{"compound": "Al₅GaSe₆", "system": "sheet", "method": "DFT (PBE)", "remark": "doubtful", "electron affinity [eV]": 3.68}
{"compound": "GaAl₅", "space_group": "C2/m, monoclinic", "system": "(1 0 0) slab, 18.1 Å thick", "method": "DFT (PBE)", "work function [eV]": 4.04}
{"compound": "L12 AlCu3", "space_group": "Pm-3m", "system": "(111) surface, 6.4 Å film", "method": "DFT (PBEsol)", "remark": "doubtful", "density of states within about 0.2 eV of the Fermi level [states/eV per atom]": 0.522}
{"compound": "CdHgSeTe", "space_group": "R3m, rhombohedral", "method": "HSE06+D3(BJ)", "calculated smallest direct gap [eV]": 0.169}
{"compound": "Heusler Ni₂MnSn", "system": "(1 1 0) slab, 8.6 Å thick", "method": "DFT (PBE)", "work function [eV]": 4.40}
{"compound": "Hf₂P₃I₃", "space_group": "Pm, monoclinic", "method": "PBE+D3(BJ)", "lattice constant a [Å]": 5.870, "lattice constant b [Å]": 3.805, "lattice constant c [Å]": 9.086, "β of the conventional cell [°]": 96.84}
{"compound": "sphalerite ZnTe", "system": "(1 1 0) slab, 6.6 Å thick", "method": "HSE06@PBE", "calculated band gap [eV]": 2.36, "expt.": "bulk ZnTe (F-43m): band gap 2.26 eV (bulk)"}
{"compound": "Rb2ClI", "space_group": "P4/mmm", "system": "(110) surface, 14.6 Å film", "method": "PBE+D3(BJ)", "ionization energy [eV]": 5.13}
{"compound": "Ga4PAs3", "space_group": "R3m", "system": "neutral P vacancy, 32-atom cell", "method": "DFT (PBEsol)", "mean outward shift of the defect site's first shell of neighbours [Å]": -0.108, "largest shift of a host atom [Å]": 0.515}
{"compound": "BaCdSbF", "space_group": "P4/nmm", "system": "(100) surface, 7.0 Å film", "method": "DFT (PBE)", "remark": "doubtful", "shortest distance between two atoms [Å]": 2.566}
{"compound": "ZrTiGe₂Si₂", "space_group": "F222, orthorhombic", "system": "(1 1 0) slab, 4.4 Å thick", "method": "DFT (PBEsol)", "work function [eV]": 3.84}
{"compound": "Hg4TiGeSe8", "space_group": "C2", "method": "PBE0", "calculated band gap [eV]": 2.21}
{"compound": "In₃Ga₂PAs₄", "space_group": "Cm, monoclinic", "system": "point defect Hg_{In} (next to 1 As and 3 P), 1 of 9 replaced", "method": "DFT (PBEsol)", "lattice constant a [Å]": 7.196, "lattice constant b [Å]": 4.156, "lattice constant c [Å]": 17.14, "mean distance from the doped site to its 4 nearest neighbours [Å]": 2.552, "change in volume per atom [%]": -0.562}
{"compound": "ScTaPb4", "space_group": "F222", "method": "DFT (PBE)", "formation energy [eV/atom]": 0.20}
{"compound": "shandite Ni₃Sn₂S₂", "method": "DFT (PBEsol)", "remark": "doubtful", "density of states within about 0.4 eV of the Fermi level [states/eV per atom]": 0.477}
{"compound": "cubic perovskite KMgH₃", "system": "neutral point defect V_{H}, 40-atom cell, μi = μi(pure element)", "method": "MACE-MPA-0 (machine-learned potential)", "formation energy [eV]": 1.00}
{"compound": "NbMo", "space_group": "Cmmm, orthorhombic", "system": "(0 1 0) slab, 4.6 Å thick", "method": "DFT (PBE)", "density of states within about 0.2 eV of the Fermi level [states/eV per atom]": 1.187}
{"compound": "NbWS4", "space_group": "Pm", "system": "sheet, 1 layer", "method": "rev-vdW-DF2", "density of states within about 0.2 eV of the Fermi level [states/eV per atom]": 0.469}
{"compound": "Sc₂AlN₃", "space_group": "I4/mmm, tetragonal", "system": "(1 1 0) slab, 6.6 Å thick", "method": "r2SCANh", "electron affinity [eV]": 2.17}
{"compound": "N-melilite La₂Si₃N₄O₃", "system": "(1 0 0) slab, 7.8 Å thick", "method": "DFT (r2SCAN)", "electron affinity [eV]": 1.88}
{"compound": "YInScAlN₄", "space_group": "P2/m, monoclinic", "method": "GW (G₀W₀@PBEsol)", "calculated band gap [eV]": 2.45}
{"compound": "NbWO₄", "space_group": "Cmmm, orthorhombic", "method": "DFT (LDA)", "density of states within about 0.2 eV of the Fermi level [states/eV per atom]": 0.462, "shear modulus (Hill average) [GPa]": 126.3, "Young's modulus (Hill average) [GPa]": 331.8}
{"compound": "LiAgTa₂O₆", "space_group": "R3, rhombohedral", "system": "point defect Cd_{Ag}, 1 of 4 replaced", "method": "DFT (PBEsol)", "lattice constant a [Å]": 5.357, "lattice constant c [Å]": 13.84, "mean distance from the doped site to its 3 nearest neighbours [Å]": 2.208, "change in volume per atom [%]": 0.365}
{"compound": "W₃S₄Se₂", "space_group": "Cm, monoclinic", "system": "sheet, 1-layer", "method": "optB88-vdW", "remark": "doubtful", "ionization energy [eV]": 5.45}
{"compound": "gamma-MoC", "space_group": "P6̄m2, hexagonal", "system": "neutral point defect Nᵢ, supercell size: 36 atoms", "method": "DFT (r2SCAN)", "largest shift of a host atom [Å]": 0.610}
{"compound": "Mn₃Ge", "space_group": "Pm3̄m, cubic", "method": "WC", "net magnetic moment [μB/atom]": 1.25, "expt.": "Mn3Ge (D0_22, I4/mmm): saturation moment per atom 0.23 μB (298 K, composition Mn3.4Ge)"}
{"compound": "Li₄Co₃OF₈", "space_group": "Cm, monoclinic", "system": "point defect Mn_{Co} (site 2 of 3), 1 of 9 replaced", "method": "DFT (PBEsol)", "net spin moment of the cell [μB]": 27, "largest spin moment on one atom [μB]": 3.171}
{"compound": "Ta₆GeSi", "space_group": "Pm3̄, cubic", "method": "DFT (r2SCAN)", "lattice constant a [Å]": 5.128, "density [g/cm³]": 14.61, "mean distance to the nearest neighbour [Å]": 2.622, "mean distance from Ge to its 12 nearest neighbours [Å]": 2.872}
{"compound": "FeNiB₂", "space_group": "P2₁/m, monoclinic", "system": "(0 1 0) slab, 4.5 Å thick", "method": "DFT (PBEsol)", "remark": "doubtful", "density of states within about 0.2 eV of the Fermi level [states/eV per atom]": 0.663}
{"compound": "Sb2Se2Te", "system": "neutral Se vacancy (3-fold site) in a sheet, under -1.5% of biaxial strain in its plane, 35-atom cell, from the pure elements", "method": "WC", "remark": "doubtful: it includes the strain energy of another functional's geometry", "formation energy [eV]": 1.61}
{"compound": "orthorhombic ZrRuP", "system": "(0 0 1) slab, 7.3 Å thick", "method": "r2SCAN+rVV10", "density of states within about 0.2 eV of the Fermi level [states/eV per atom]": 0.797}
{"compound": "HfSn₂SSe₅", "space_group": "Cm, monoclinic", "system": "sheet, 1-layer", "method": "PBE+D3(BJ)", "mean distance to the nearest neighbour [Å]": 2.642, "height between the outermost atoms [Å]": 3.398, "lattice constant a [Å]": 3.783, "lattice constant b [Å]": 19.64}